Formula & Case & Functional & Remark & ΔE_r with respect to the isolated gas molecule and the empty glass host (exothermic if < 0) [eV] \\
\hline
amorphous Hf2Si2O5N2 & reaction Si-N + NH3 → Si-NH2 + H-N of one molecule with one Si-N bond, at one 1.78 Å bond picked for a low transition state, with the attacked Si bonded to 2 O and 2 N, and the leaving N to 1 Si and 3 Hf at angles of 98°, 112° and 136° to the bond & r2SCAN on r2SCAN+rVV10 geometries & the same calculation in r2SCAN+rVV10 missed its lab check on reaction energies; a learned potential made the glass; other bonds change too; the search is unsure in glasses with a metal & -0.14 \\